Computed values

Formula; Space group; Case; Functional; CBM effective mass [mₑ]
AlGaMgO₄; R3m, rhombohedral; under 6 GPa pressure; DFT-PBEsol; 0.32
AlSiGeTaO₈; I4̄m2, tetragonal; -; DFT (LDA); 0.90
Tl2CO3; P63/mcm; -; rSCAN; 0.36
NaBaF₃; Pm3̄m, cubic; -; DFT-r2SCAN; 0.64